Calculated properties

Calculations on a defect pair of a W-for-Hf substitution and a La-for-Hf substitution in m-hafnium oxide (charge -2, spin 3/2, about C1 symmetry, nucleus: Hf with 7 O at 2.06 to 2.19 Å, 3.2 Å from the atom with the most spin) with PBEsol on HSE06 geometries (remark: hardly checked against measurements for such a metal; the isotropic part lacks core polarization) yield a ¹⁷⁷Hf isotropic hyperfine parameter a_iso of 9.72 MHz and a dipolar ¹⁷⁷Hf hyperfine coupling constant T (A∥ = a_iso + 2T) of -0.13 MHz.

With r2SCAN on HSE06 geometries, we obtain for a defect pair of a N-for-O substitution and an Al-for-Hf substitution in ordered Hf₀.₅Zr₀.₅O₂ (Pc) (polar orthorhombic phase, Hf and Zr in alternate (001) planes, charge +1, spin 1/2, on the O site with 2 Hf and 1 Zr at a mean 2.11 Å, about C1 symmetry, nucleus: Hf with 7 O at 2.08 to 2.29 Å, 3.13 Å from the atom with the most spin) (remark: the isotropic part lacks core polarization) a ¹⁷⁷Hf isotropic hyperfine parameter a_iso of 25.0 MHz and a dipolar ¹⁷⁷Hf hyperfine coupling constant T (A∥ = a_iso + 2T) of 2.08 MHz.